Calculated properties

[ωB97M-V//ωB97X-D3(BJ)] gaseous FeCpCl(CO)2⁺, cation of: dicarbonylchloro(cyclopentadienyl)iron: spin multiplicity of the lowest electronic state = 2
[ωB97M-V//ωB97X-D3(BJ)] gaseous Mo(Me-amd)⁻, anion of: (N,N'-dimethylacetamidinato)molybdenum (remark: a ground state's spin is unsure): spin multiplicity of the lowest electronic state = 7
[ωB97M-V//PBE0-D3(BJ)] gaseous Ru(PhEt)(tBu-dad), PhEt: ethylbenzene, tBu-dad: 1,4-di-tert-butyl-1,4-diazabutadiene: ground-state spin multiplicity, M = 2S + 1 = 1
[ωB97M-V//ωB97X-D3(BJ)] gaseous MoF2Cl2⁻, anion of: dichlorodifluoromolybdenum: spin multiplicity of the lowest electronic state = 4
[ωB97M-V//PBE0-D3(BJ)] gaseous MoCl2(NH2)3: ground-state spin multiplicity, M = 2S + 1 = 2
[ωB97M-V//ωB97X-D3(BJ)] gaseous TiCp(OH)2⁻, anion of: (cyclopentadienyl)dihydroxotitanium (remark: a ground state's spin is unsure): spin multiplicity of the lowest electronic state = 3
[ωB97M-V//ωB97X-D3(BJ)] gaseous AlH(SiMe3)⁻, anion of: hydrido(trimethylsilyl)aluminium: spin multiplicity of the lowest electronic state = 1
[ωB97M-V//ωB97X-D3(BJ)] gaseous GaMe(OSiMe3)⁻, anion of: methyl(trimethylsiloxo)gallium: spin multiplicity of the lowest electronic state = 1
[ωB97M-V//PBE0-D3(BJ)] gaseous MoCl4(NMe2): ground-state spin multiplicity, M = 2S + 1 = 2
[ωB97M-V//PBE0-D3(BJ)] gaseous PdCl2(tmeda), tmeda: tetramethylethylenediamine: ground-state spin multiplicity, M = 2S + 1 = 1
[ωB97M-V//ωB97X-D3(BJ)] gaseous tBu-amd⁺, rearranged, cation of: the neutral radical of the N,N'-di-tert-butylacetamidinato ligand: spin multiplicity of the lowest electronic state = 1
[ωB97M-V//ωB97X-D3(BJ)] gaseous CoOCl⁺, cation of: chlorooxocobalt (remark: a ground state's spin is unsure): spin multiplicity of the lowest electronic state = 4
[ωB97M-V//ωB97X-D3(BJ)] gaseous VMe2, name: dimethylvanadium: spin multiplicity of the lowest electronic state = 4
[ωB97M-V//ωB97X-D3(BJ)] gaseous Ni(EtCp)F, name: (ethylcyclopentadienyl)fluoronickel: spin multiplicity of the lowest electronic state = 3
[ωB97M-V//PBE0-D3(BJ)] gaseous W(PF3)5: ground-state spin multiplicity, M = 2S + 1 = 1
[ωB97M-V//ωB97X-D3(BJ)] gaseous MoCpBr2⁺, cation of: dibromo(cyclopentadienyl)molybdenum: spin multiplicity of the lowest electronic state = 3
[ωB97M-V//ωB97X-D3(BJ)] gaseous MoCl5(OMe2)⁻, anion of: pentachloro(dimethyl ether)molybdenum: spin multiplicity of the lowest electronic state = 3
[ωB97M-V//ωB97X-D3(BJ)] gaseous HfCp⁻, anion of: (cyclopentadienyl)hafnium (remark: more diffuse functions might bind the anion more): spin multiplicity of the lowest electronic state = 3
[ωB97M-V//ωB97X-D3(BJ)] gaseous Mo(HCOO)(OH)I2: spin multiplicity M of the ground electronic state = 3
[ωB97M-V//PBE0-D3(BJ)] gaseous Pb(NEtMe)2: ground-state spin multiplicity, M = 2S + 1 = 1
[ωB97M-V//ωB97X-D3(BJ)] gaseous NbI3⁺, cation of: niobium triiodide: spin multiplicity of the lowest electronic state = 2
[ωB97M-V//ωB97X-D3(BJ)] gaseous FeCpCl(CO), name: carbonylchloro(cyclopentadienyl)iron (remark: a ground state's spin is unsure): spin multiplicity of the lowest electronic state = 3
[ωB97M-V//ωB97X-D3(BJ)] gaseous WO2Br⁻, anion of: bromodioxotungsten: spin multiplicity of the lowest electronic state = 1
[ωB97M-V//ωB97X-D3(BJ)] gaseous BCl(OEt)⁻, in loosely held pieces, anion of: chloro(ethoxo)boron: spin multiplicity of the lowest electronic state = 1
[ωB97M-V//ωB97X-D3(BJ)] gaseous GeO, name: germanium monoxide: spin multiplicity of the lowest electronic state = 1
[ωB97M-V//ωB97X-D3(BJ)] gaseous WF2(OH)⁻, anion of: difluoro(hydroxo)tungsten: spin multiplicity of the lowest electronic state = 3
[ωB97M-V//ωB97X-D3(BJ)] gaseous Mo(PhEt)⁺, cation of: (ethylbenzene)molybdenum: spin multiplicity of the lowest electronic state = 2
[ωB97M-V//ωB97X-D3(BJ)] gaseous HfF2(NH2)⁻, anion of: amidodifluorohafnium: spin multiplicity of the lowest electronic state = 1
[ωB97M-V//ωB97X-D3(BJ)] gaseous WH2, name: tungsten dihydride: spin multiplicity of the lowest electronic state = 5
[ωB97M-V//ωB97X-D3(BJ)] gaseous Ru(CO)3(PMe3)⁺, cation of: tricarbonyl(trimethylphosphine)ruthenium: spin multiplicity of the lowest electronic state = 2
[ωB97M-V//ωB97X-D3(BJ)] gaseous Hf(NMe2)2(OEt)⁻, anion of: bis(dimethylamido)(ethoxo)hafnium: spin multiplicity of the lowest electronic state = 1
[ωB97M-V//ωB97X-D3(BJ)] gaseous RuMe(CO)2⁺, cation of: dicarbonyl(methyl)ruthenium: spin multiplicity of the lowest electronic state = 1